First-principles data

[r2SCAN-D4/SMD//B3LYP-D4] the aqueous cleavage of the Si-O bond of Si(OH)3-OB(OH)3⁻ (a cluster model of borosilicate glass) by H3PO4 with H3O⁺, 3 further explicit waters, etchant at 1 mol/L, its parts already together, associative path (remark: this method missed its lab check): G(product complex) − G(separated reactants) at 25 °C = -33.3 kJ mol⁻¹
[rev-vdW-DF2] reaction CoCp(CO)2(g) + 1/2 CH3CH(CH3)OH(g) → Co(s) + CpH(g) + 1/2 CH3C(CH3)O(g) + 2 CO(g) (remark: this method missed its lab check, putting depositions too far uphill): reaction energy without zero-point or thermal corrections = 2.12 eV, ΔrG at 200 °C, pi = 1 bar for every gas = 0.49 eV, ΔrG at 300 °C, pi = 1 bar for every gas = 0.19 eV, ΔrG at 400 °C, pi = 1 bar for every gas = -0.11 eV
[r2SCAN on HSE06 geometries] theta-Al2O3, complex formed by a substitutional magnesium impurity at the aluminum site and a hydrogen interstitial, charge -1, spin 1/2, on the Al site with 6 O at a mean 1.93 Å, about C1 symmetry, nucleus: Mg with 6 O at 1.97 to 2.12 Å, part of the defect, 2.52 Å from the atom with the most spin (remark: this charge is never the stable one; the isotropic part lacks core polarization): isotropic HFCC of magnesium-25 = 0.86 MHz, anisotropic ²⁵Mg hyperfine coupling constant b (A∥ = a + 2b) = -0.14 MHz
[r2SCAN] clean (100) surface of silicon with buckled dimers in a p(2×2) arrangement, one impact of a neutral 25 eV Cl atom, incident along the normal, on a line that passes 1.79 Å from Si at the top and 0.84 Å from Si 1.4 Å below the top, slab at 0 K, at the moment of the greatest force on the projectile (remark: not checked against measurements; one trajectory, not a mean): potential energy with respect to the substrate at rest and the projectile at infinite separation = 5.35 eV
[r2SCAN] ZnSe (F-43m) at a substitutional Br doping level of 6.9×10²⁰ cm⁻³ (Se-site dopant fraction x = 3.12%), periodic array of neutral dopants, at the undoped r2SCAN lattice, no spin-orbit coupling (remark: not checked against measurements; the sampled k-points may miss some valleys): electron Fermi energy referenced to the conduction band edge = 1.148 eV
[r2SCAN-D4/SMD//B3LYP-D4 with no outer waters] aqueous conversion of [WO3(C2H4NO2)(C2H5NO2)]⁻ (distorted octahedral, singlet, ligand bound by 1 amine N and 2 carboxyl O, protonated at amine N) to [WO2(C2H4NO2)2(OH)]⁻ (octahedral, singlet, ligand bound by 2 amine N and 1 carboxyl O), balanced by liquid water; ligand, in any protonation state: glycinate (remark: not checked against measurements): ΔG⦵ at 25 °C = 17.7 kJ mol⁻¹
[PBEsol ΔSCF on r2SCAN+rVV10 geometries] bare Mo(110), surface Mo atom (bonded to H and 10 Mo, and to Si of the adsorbate; level with the adsorbate-free surface's top heavy atom; one of 2 alike) beside intact adsorbed SiH2(NMe2)2, coverage 0.89 per nm² (remark: its lab check passed, but had no case like this): Mo 3d5/2 BE (vs. EF, one-point calibration to experiment) = 227.61 eV, Mo 3d5/2 binding energy shift relative to the substrate peak = -0.28 eV
[HSE06-D3(BJ) on r2SCAN+rVV10 geometries] parallel bilayer of CdI2-type ZnBr2 on ZrS2 sliding from AbC AbC to AbC BcA stacking, sites lettered from the bottom, anions in capitals, strained to a common lattice (remark: not checked against measurements): change in the electrostatic potential offset (upper vacuum plateau minus lower) = -19.9 mV, half the magnitude of the change in 2D out-of-plane polarization on switching = 0.088 pC/m
[HSE06] 4H-SiC, complex formed by a substitutional sulfur impurity at the carbon site and a substitutional vanadium impurity at the silicon site, 4H polytype, charge 0, spin 3/2, on the quasi-cubic site of C and the quasi-cubic site of Si, about Cs symmetry, nucleus: S with 3 Si at 2.17 Å and 1 V at 2.30 Å, part of the defect, 2.3 Å from the atom with the most spin (remark: the isotropic part lacks core polarization): ³³S principal hyperfine coupling constant of smallest magnitude = -9.02 MHz, ³³S A-tensor eigenvalue with the middle absolute value = -9.10 MHz, ³³S principal hyperfine coupling constant of largest magnitude = -9.57 MHz
[HISS] H_i in the interfacial region of Si3N4 on Si(111), 0.8 Å into the amorphous Si3N4 from interface 2, bonded to 1 N at charge +1, bonded to 1 Si at charge -1 (remark: one site in one model; shallow levels aren't counted; the H stays a proton, with its electrons on the stack's own atoms): equilibrium charge state at EF = E_VBM of Si = 1 e, stable charge state at the Si CBM = -1 e
[RPBE ΔSCF on r2SCAN+rVV10 geometries] adsorbate-free W(110), F atom (in CF; bonded to C) of reacted CF2 (split into CF (on W) and F (on W)), coverage 0.88 per nm² (remark: its lab check passed, but had no case like this; other products may be lower): F 1s BE (vs. EF, one-point calibration to experiment) = 685.16 eV
[RPBE on rescaled r2SCAN geometries] Mo3Si in Pm-3n, free-standing 0.92 nm thick (100) film, 7 atomic layers, both faces Mo/Si-terminated, 300 K, current along the less conductive in-plane <100> axis (remark: not checked against measurements): conductance per unit width in the ballistic limit (Fermi energy shifted by -0.2 eV) = 7.14 G₀/nm, conductance per unit width in the ballistic limit (Fermi energy shifted by -0.1 eV) = 8.06 G₀/nm, conductance per unit width in the ballistic limit (Fermi energy shifted by +0.1 eV) = 8.54 G₀/nm, conductance per unit width in the ballistic limit (Fermi energy shifted by +0.2 eV) = 8.16 G₀/nm
[CCSD(T)//ωB97X-D3(BJ)] gas-phase dissociative electron attachment e⁻ + P(SMe)3 → P(SMe)2⁻ + SMe (remark: not checked against measurements): thermochemical threshold at 0 K = 0.88 eV
[DD-r2SCAN] rutile SnO2 in P42/mnm, vacancy of O, net spin 1 μB at charge +1 and 0 μB at charge 0 (remark: from an extrapolated curve; such barriers missed their lab check, and real ones can be far lower): classical electron trapping barrier from configuration-coordinate potential energy curves, defect charge +1 before capture = 0.00 eV
[HSE06 on r2SCAN geometries] amorphous In-Zn oxide (In:Zn = 5:1), O atom (bonded to 3 In and 1 Zn at 2.00 to 2.43 Å), defect-free, quenched sample 4 (remark: such values missed their lab check; a learned potential made the glass): oxygen-17 quadrupolar coupling C_Q = 5.91 MHz
[r2SCAN with HSE06 band edges] LiNbO3-type LiTaO3, substitutional scandium impurity at the tantalum site (remark: less sure for a partly filled d or f shell; the host's gap is unsure): (+2/+1) double donor level above the valence band = 1.03 eV, (+2/+1) double donor level below the conduction band = 4.41 eV